ScFe2Si2 (scandium iron silicide) (space group Pbcm), at a temperature of 300 K / r2SCAN meta-GGA / 3rd-order/2nd-order force ratio in percent for thermal displacements with classical statistics: 13 / percentage share of four-phonon interactions in the scattering of heat-conducting phonons: 3 / Wigner coherence term as a percentage of total κL: 2
Mg3NF3 (space group Pm-3m) / r2SCAN meta-GGA / optical dielectric constant: 2.63 / ionic dielectric constant: 5.52 / refraction index: 1.62 / birefringence δ: 0.000 / normal-incidence reflectance below the band gap: 0.056 / electronic polarizability αe: 6.25 Å³ per formula unit
AlWO4 (aluminum tungsten oxide) (space group P2_1/c) / r²SCAN+U and HSE06 / highest infrared-active longitudinal optical mode frequency: 819 cm^-1
Si(SeO3)2 (space group P2_1/c) / r2SCAN meta-GGA / root-mean-square displacement of Si along one axis at 0 K: 0.041 Å / root-mean-square displacement of Se along one axis at 0 K: 0.036 Å / root-mean-square displacement of O along one axis at 0 K: 0.055 Å